Simulation summary

- (-111)-oriented monoclinic HfO2 after surface hydroxylation (2.3 × 10¹⁴ terminal and 2.3 × 10¹⁴ bridging OH groups/cm²), O atom (bonded to C, and to Hf of the surface; accepting an H bond from O) of intact adsorbed acetylacetone (enol), coverage 0.76 per nm²: r2SCAN ΔSCF on r2SCAN+rVV10 geometries (remark: its lab check passed, but had no case like this; at best metastable, as a reacted form is lower; a bond of the surface opens) core-level O 1s binding energy (from the vacuum level of the adsorbate-free surface, calibrated to one measured line) 536.15 eV, core-level O 1s binding-energy shift (relative to the substrate's own line) 0.94 eV, initial-state part of the O 1s shift (relative to the substrate's own line) 0.21 eV, final-state (screening) part of the O 1s shift (relative to the substrate's own line) 0.73 eV
- Σ11 (77-1)/(-5-57)[1-10] asymmetric tilt grain boundary in rock-salt TiN: DFT-PBEsol (remark: not checked against measurements) grain boundary energy 2.530 J/m²
- methylated silica glass (SiCOH) with three Si atoms for every two methyl groups (simulation cell Si27C18O45H54), reaction Si-O + CH3OH → Si-OCH3 + H-O of one molecule with one Si-O bond, mean over 3 typical bonds: rev-vdW-DF2 on r2SCAN+rVV10 geometries (remark: barely checked against measurements; the glass is a bond-switching model; probably about 0.2 eV too low, to judge by coupled cluster on molecules) transition-state energy (relative to the free gas and the empty glass) 1.28 eV, activation barrier (from the molecule's lowest state beside the bond) 1.72 eV
- monoclinic ZrO2 (P21/c), vacancy of Zr, charge -1, spin 1/2, about C1 symmetry, nucleus: Zr with 7 O at 2.06 to 2.28 Å, 5.8 Å from the atom with the most spin: DD-PBE0 on HSE06 geometries (remark: the state is in doubt) quadrupole coupling eQVzz/h of ⁹¹Zr -26.1 MHz, net spin on the atom (in its Voronoi cell) 0.000 electrons
- amorphous Al2O3 with 7.2×10¹⁴ F atoms/cm², reaction Al(hfac)2* + F* + Hhfac(g) → Al(hfac)3* + HF(g) at a top Al atom (originally bonded to 2 O and 2 F), 1.11 nm² cell: RPBE//r2SCAN+rVV10 (remark: not checked against measurements; a state may be metastable; crowded by its periodic images; one patch of a glass that a learned potential made; the surface is metastable, as it has a lower form) reaction energy of the ligand's uptake 2.04 eV
- B-doped layered hexagonal GaN (8.33% of cation sites, layers held flat), stress-free, one quasi-random Ga44B4N48 cell: r2SCAN+rVV10 mean Bader charge of Ga 1.69 e, mean Bader charge of B 2.27 e, mean Bader charge of N -1.74 e
- cyclo[C(C(CH2)(CH3))CHCHC(CH3)(O)CHCH]_ad + O_ad → cyclo[C(C(CH)(CH3))CHCHC(CH3)(O)CHCH]_ad + OH_ad on the (10-11) surface of Ru: harmonic transition-state theory on r2SCAN+rVV10//rev-vdW-DF2 (remark: the same calculation in rev-vdW-DF2 missed its lab check on barriers) log10 of the forward rate constant in s⁻¹ (200 °C, per site at unit coverages) -2.7, log10 of the forward rate constant in s⁻¹ (300 °C, per site at unit coverages) 0.2, log10 of the forward rate constant in s⁻¹ (400 °C, per site at unit coverages) 2.2, log10 of the backward rate constant in s⁻¹ (300 °C, per site at unit coverages) 2.3
- aqueous cleavage of the As-O bond of As(OH)2-OAs(OH)2 (a cluster model of the native oxide of a III-V compound of As) by OH⁻, 3 further explicit waters, etchant at 1 mol/L, an alternative to the lowest path found, direct path with no adduct: r2SCAN-D4/SMD//B3LYP-D4 (remark: this method missed its lab check) Gibbs energy barrier at 25 °C (largest rise from the reactants or any minimum reached first) 56.2 kJ/mol
- rock salt-type Al0.67Sc0.33N:In (2.08% of cations), stress-free, one quasi-random Al31Sc16InN48 cell: DFT (LDA) (remark: the same calculation in r2SCAN+rVV10 missed its lab check) energy relative to the wurtzite phase 19.9 meV per formula unit
- zincblende CdS, In atom occupying a Cd lattice site: DD-RSH-CAM distance from the In atom to its nearest neighbour, S (charge +1) 2.50 Å, displacement of the In atom from the lattice site (charge +1) 0.00 Å
- amorphous InGaZnO4 (a-InGaZnO4), In atom (with a share of the trapped electrons; neighbours O at 2.13, 2.21, 2.32 and 2.35 Å; nearest metal Zn at 2.89 Å; 3.44 Å from the defect) at an O vacancy holding one H (charge -1; as H on metal; the missing O was bonded to 1 In, 1 Ga and 2 Zn; nearest metals Ga at 1.7 Å, Zn at 2.0 Å, Zn at 2.4 Å, In at 3.1 Å and Ga at 3.2 Å): LAK on r2SCAN geometries (remark: such values missed their lab check, which had only other elements; a learned potential made the glass; it may ionize in a larger cell; metals trap two of the electrons, and in HSE06 such forms are almost never as stable as charge +1) quadrupole coupling C_Q of ¹¹⁵In -193 MHz, field-gradient asymmetry η 0.51
- (3-aminopropyl)triethoxysilane adsorbed on amorphous Si2N2O with 1.7 NH2, 3.4 OH and 3.4 NH per nm², coverage 0.85 per nm², intact: RPBE-D3//r2SCAN+rVV10 (remark: not checked against measurements; one small patch, and a learned potential made the glass; the surface is metastable, as it has a lower form) adsorption energy (negative if bound) -1.42 eV
- bare tungsten(110), MoCl5 adsorbed on a full inhibitor layer of pyrrole (bound by pyrrole → C4H4N* + ½ H2; 4.7 per nm²), 1.48 nm² cell, gas at 10 Pa: transition-state theory on r2SCAN+rVV10 (remark: not checked against measurements; each molecule is taken to wait as the bound ion; the adsorbed precursor is ionized, so this holds only at about one per cell; with estimated vibrations) log10 of the equilibrium fractional coverage by the intact molecule, ignoring reactions (400 °C) 0.0
- single copper adatom at the B-type step edge, with its triangular microfacet, on gold (111): transition-state theory on r2SCAN+rVV10 (remark: this method missed its lab check on barriers; the prefactor is assumed, and may be tenfold off) rate per path of descending the step by exchange (25 °C) 1.8e+09 s⁻¹, rate per path of descending the step by exchange (100 °C) 7.7e+09 s⁻¹, rate per path of descending the step by exchange (250 °C) 4.1e+10 s⁻¹, rate per path of descending the step by exchange (400 °C) 1e+11 s⁻¹
- SiO2 (P3121), α-quartz structure, in uniaxial strain normal to (11-20), lateral lattice held: HSE06 on r2SCAN geometries (remark: not checked against measurements) ideal strength in uniaxial strain (estimated at r2SCAN's peak strain) 44.2 GPa
- ionizing electron–WCl5(C2H4) collision in the gas phase that yields the WCl5 cation, a neutral C2H4 fragment and 2 free electrons: B2GP-PLYP-D3(BJ)//ωB97X-D3(BJ) (remark: not checked against measurements) thermochemical threshold energy at 0 K 8.81 eV
- conversion of adsorbed Al(CH3)2ClF and adsorbed IrF5 into adsorbed Ir(CH3)F5 and adsorbed Al(CH3)ClF on Al/Ir-terminated IrAl(110): harmonic transition-state theory on optB88-vdW//rev-vdW-DF2 (remark: the same calculation in rev-vdW-DF2 missed its lab check on barriers; only an estimate, as no saddle converged) log10 of the forward rate constant in s⁻¹ (200 °C, per site at unit coverages) -2.3, log10 of the forward rate constant in s⁻¹ (300 °C, per site at unit coverages) 0.6, log10 of the forward rate constant in s⁻¹ (400 °C, per site at unit coverages) 2.7, log10 of the backward rate constant in s⁻¹ (300 °C, per site at unit coverages) 3.4
- AlN(10-10), with one NH2 on each top Al and one H on each top N, reaction N-AlMe2* + NH2 → N-AlMe(CH2)* + NH3 (hydrogen abstraction by a radical; following N-H* + AlMe3 → N-AlMe2* + CH4; the grafted Al is bonded to one N and one NH2 of the surface), 0.93 nm² cell: r2SCAN+rVV10 highest occupied level of the slab (before the step, relative to vacuum) -5.53 eV, lowest unoccupied level of the slab (before the step, relative to vacuum) -1.35 eV, change in the cell's outward dipole (at the transition state, from the surface before the step) 0.10 e Å
- gaseous Sn(NCO)4, name: tetrakis(isocyanato)tin: binary-encounter-Bethe (BEB) theory on Hartree-Fock orbitals with an ωB97M-V threshold (remark: not checked against measurements) total electron-impact ionization cross section at 12 eV 0.0584 Å², total electron-impact ionization cross section at 15 eV 0.987 Å², total electron-impact ionization cross section at 20 eV 3.44 Å², total electron-impact ionization cross section at 30 eV 9.14 Å², total electron-impact ionization cross section at 50 eV 15.0 Å², total electron-impact ionization cross section at 70 eV 17.1 Å²
- 4H-SiC (P63mc, no. 186), pair made of a Si-site vacancy and a Si-site vacancy, on the hexagonal site of Si and the hexagonal site of Si, net spin 6 μB at charge -2 and 5 μB at charge -3, in a metastable form at charge -2: r2SCAN + one-dimensional multiphonon theory with HSE06 coupling (remark: the same atoms are lower as another defect; the spin is unsure; the pair isn't bound at some charges; from an extrapolated curve; other routes probably dominate; such values missed their lab check badly, and real capture can be far faster) direct multiphonon capture cross-section at 300 K (hole capture at charge -3) 6.1e-24 cm²
- HF on F/H-terminated GaN(10-10) (one F atop every surface Ga, one H atop every surface N), coverage 1.01 per nm², intact: r2SCAN+rVV10 net Bader charge on the adsorbate -0.01 e, vacuum level shift on adsorption 0.08 eV
- ZnF2 (110), reaction Zn* + F* + HBr(g) → ZnBr* + HF(g) at a top Zn atom (originally bonded to 5 F), 1.65 nm² cell: r2SCAN+rVV10 (remark: not checked against measurements) reaction energy of the ligand's uptake -0.42 eV
- reaction Al(CH3)3* + TaBr5* → Al(CH3)3Br* + TaBr4* on the Al-terminated Al3Ta(110) surface: optB88-vdW//rev-vdW-DF2 (remark: the same calculation in rev-vdW-DF2 missed its lab check; close to its periodic image, so may depend on the cell's size; only an estimate, as no saddle converged; further bonds break past the saddle) activation barrier from the separately adsorbed reactants 0.57 eV
- scission of surface-bound Al(C2H5)2 into surface-bound Al(C2H5) and C2H5 on the Al/Rh termination of RhAl(110): rev-vdW-DF2 (remark: this method puts whole depositions too far uphill) reaction energy (each species adsorbed separately) -0.21 eV
- AlH3(N(CH3)3) adsorbed on Al/Ni-terminated NiAl(110) precovered with 3.7 (Cp) per nm², 1.64 nm² cell: rev-vdW-DF2 (remark: this method missed its lab check on clean surfaces) adsorption energy (negative if bound) -0.95 eV
- the aqueous cleavage of the Hf-O bond of Hf(OH)3-OAl(OH)2(H2O) (a cluster model of doped or mixed HfO2) by HCl, 3 further explicit waters, etchant at 1 mol/L, its parts already together, a path on which the metal first binds the new group: r2SCAN-D4/SMD//B3LYP-D4 (remark: this method missed its lab check; includes the metal's uptake of water; the metal may hold too few waters; forms with a further bridge, which can be much lower, were left out) Gibbs energy of the reactant complex relative to the separated reactants (25 °C) -94.3 kJ/mol, Gibbs energy of the first transition state relative to the separated reactants (Hf-Cl forms, 25 °C) -60.8 kJ/mol, Gibbs energy of the intermediate relative to the separated reactants (with the bond whole and a new group other than water on the metal, 25 °C) -100.3 kJ/mol, Gibbs energy of the second transition state relative to the separated reactants (Hf-O breaks, 25 °C) -46.4 kJ/mol, Gibbs energy of the product complex relative to the separated reactants (25 °C) -92.9 kJ/mol
- gaseous tBuF, name: tert-butyl fluoride: binary-encounter-Bethe (BEB) theory on Hartree-Fock orbitals with an ωB97M-V threshold (remark: not checked against measurements) electron-impact ionization rate coefficient (Maxwellian electrons, kT = 2 eV) 1.1e-16 m³/s, electron-impact ionization rate coefficient (Maxwellian electrons, kT = 3 eV) 1.2e-15 m³/s, electron-impact ionization rate coefficient (Maxwellian electrons, kT = 5 eV) 9.9e-15 m³/s, electron-impact ionization rate coefficient (Maxwellian electrons, kT = 10 eV) 6.3e-14 m³/s
- TaN(001)/a-HfO2/TaN(001) stack with 4.8 extra O atoms per nm², Ta atom (bonded to 5 N at 2.17 to 2.27 Å and 1 Ta at 2.85 Å; 2.1 Å from the defect's centre; 4.5 Å into the electrode from the electrode's outer plane) at an N vacancy (4.4 Å into the electrode from the electrode's outer plane) in a stack: r2SCAN ΔSCF (remark: atoms' shifts narrowly missed their lab check; one small model of the interface; the stack has a lower, rebuilt form) difference of the Ta 4f binding energy from that of gaseous TaF5 (the solid's counted from the Fermi level, and the gas's from the vacuum level) -12.17 eV, core-level Ta 4f binding-energy shift (relative to the mean line inside the electrode without the defect) -0.31 eV
- Mo(NH)(OH)* decomposition to Mo(OH)N* + H* over Mo/N-terminated β-Mo2N(001): rev-vdW-DF2 (remark: this method missed its lab check) activation barrier from the adsorbed reactant 1.24 eV
- gas-phase dissociative ionization e⁻ + ZnEtBr → ZnBr⁺ + C2H5 + 2 e⁻: PBE0-D3(BJ)//ωB97X-D3(BJ) (remark: not checked against measurements) thermochemical threshold energy at 0 K 11.49 eV
- Cu self-adatom on Cu(111) in the presence of 0.25 ML N: DFT-PBEsol (remark: not checked against measurements; the added element's arrangement is assumed) hopping diffusion barrier in the easiest direction 0.915 eV
- gas-phase reaction SnMe3(NH2) → SnMe3 + NH2: ωB97M(2)//PBE0-D3(BJ) (remark: not checked against measurements) bond dissociation enthalpy at 298 K 330.4 kJ/mol